First-principles data

Within ωB97M-V/SMD//B3LYP-D4, the Si-Si bond oxidation step in aqueous H2O2 for Si(OH)2-Si on a (100)-like edge of a ten-atom cage cluster cut from bulk Si and terminated with H (multistep oxidation in 1 M etchant with 3 extra explicit solvent waters) (remark: this method missed its lab check; the change with temperature is unreliable) is found to have a Gibbs energy barrier at 80 °C (largest rise from the reactants or any minimum reached first) of 93.8 kJ/mol and a log10 of the Eyring rate per bond in s⁻¹ (80 °C, 1 mol/L of etchant) of -1.0.
Within optB88-vdW//rev-vdW-DF2, the surface reaction H2O_ads + Cl_ads → HCl_ads + OH_ads on Si-terminated TaSi2(10-12) (remark: not checked against measurements) is found to have a reaction energy (each species adsorbed separately) of 0.36 eV.